DFT results

Q: What does r2SCAN+rVV10 give for C2H12Br4HgN2O in P21/m?
A: The abs(C_Q) for Hg is 133 MHz and the highest-frequency Hg NQR line is 72.5 MHz.

Q: What does DFT-HSE06 give for monoclinic TlFeVS₃ in P2₁/m, monoclinic?
A: The computed lowest direct bandgap is 1.32 eV and the computed E_g (with SOC) is 1.24 eV.